According to HSE12s, HfZrSi2As2 [P4mm] (at the lattice parameters of HfZrGe2As2) (remark: doubtful) has a density of states within about 0.2 eV of the Fermi level of 0.275 states/eV per atom. According to r²SCAN+SOC, CaGa2Al2 [P4/nmm] has a density of states within about 0.2 eV of the Fermi level of 0.197 states/eV per atom.